Simulation summary

## Ti<sub>3</sub>Nb<sub>2</sub>V<sub>2</sub> (C2/m)
r2SCAN results
mean distance from the V site to its 14 nearest neighbours: 2.916 Å